Simulation summary

- Tl3SbSe3 (R3m): r²SCAN+rVV10 B0 23 GPa